First-principles data

- cubic Sc₂O₃ (space group No. 206), Cu in an interstitial position (Cuᵢ): r2SCAN with HSE06 band edges (remark: a further charge may be stable; a lower state may be missing; the guest may have taken a host atom's site; a charge may not be stable) lowest stable net charge -1 e
- wurtzite GaN, P in an interstitial position (Pᵢ): HSE06 (remark: a lower state may be missing; this method missed its lab check) lowest stable net charge -1 e
- alpha-Al₂O₃ (space group No. 167), substitutional Co on the Al site (Co_{Al}): DD-RSH-CAM (remark: a further charge may be stable; this method missed its lab check) lowest stable net charge -2 e
- cubic AlSb, substitutional As on the Al site (As_{Al}): r2SCAN+rVV10 with HSE06 band edges lowest stable net charge 0.00 e
- rutile GeO2 (space group P42/mnm), interstitial As: HSE06 (remark: a lower state may be missing; this method missed its lab check) lowest stable net charge 0.00 e
- tetragonal rutile SnO₂, substitutional Gd on the Sn site (Gd_{Sn}): HSE06 (remark: a lower state may be missing; a further charge may be stable; not checked against measurements) lowest stable net charge -1 e
- alpha-Ga₂O₃, As in an interstitial position (Asᵢ): HSE06 (remark: a lower state may be missing; this method missed its lab check) lowest stable net charge 0.00 e
- ferroelectric orthorhombic HfO₂, substitutional Cr on the Hf site (Cr_{Hf}): HSE06 (remark: this method missed its lab check) lowest stable net charge -2 e
- orthorhombic GeSe, N in an interstitial position (Nᵢ): DD-RSH-CAM (remark: a charge may not be stable; a lower state may be missing; a further charge may be stable; this method missed its lab check) lowest stable net charge -3 e
- diamond cubic Si (space group Fd-3m), interstitial Fe: DD-RSH-CAM (remark: a lower state may be missing; this method missed its lab check) lowest stable net charge 0.00 e
- zinc-blende GaSb (space group No. 216), B in an interstitial position (Bᵢ): r2SCAN+rVV10 with HSE06 band edges (remark: a lower state may be missing) lowest stable net charge -1 e
- tetragonal PbTiO₃ (space group No. 99), substitutional Ni on the Pb site (Ni_{Pb}): HSE06 (remark: a charge may not be stable; this method missed its lab check) lowest stable net charge -2 e